hexagonal LiZnSb (P63mc) was studied in GGA-PBEsol, where its frequency of the lowest Γ-point optical mode (negative values denote imaginary frequencies) equals 62.62 cm⁻¹.